When the (C_Si–Sc_Si) defect complex in 4H-silicon carbide (4H polytype, charge 0, spin 1/2, on the hexagonal site of Si and the quasi-cubic site of Si, about Cs symmetry, nucleus: Si with 4 C at 1.84 to 1.88 Å, 1.86 Å from the atom with the most spin, mean of 2 alike) is calculated with DFT-HSE06, the net spin on the atom (in its Voronoi cell) is 0.010 electrons, the net s spin on the atom (in its PAW sphere) is -0.003 electrons, the net p spin on the atom (in its PAW sphere) is -0.007 electrons and the net d spin on the atom (in its PAW sphere) is 0.012 electrons.